amorphous InGaZnO4 (cooled at 270 K/ps), Ga atom (bonded to 4 O; 1.55 Å from the defect) at an O vacancy (charge +2; the missing O was bonded to 1 In and 2 Ga; nearest metals Ga at 1.6 Å, Ga at 2.1 Å, In at 2.3 Å, In at 3.3 Å and Zn at 3.6 Å) / DFT (r2SCAN) (remark: not checked against measurements; a learned potential made the glass; includes a lasting rearrangement of the glass; without the cell's charged background, about 0.2 eV higher per unit of positive charge; with the core hole its sign may differ) / initial-state chemical shift of the Ga 1s binding energy from its mean in the defect-free film: 0.21 eV / defect-induced initial-state shift in the Ga 1s binding energy of the same atom: 0.52 eV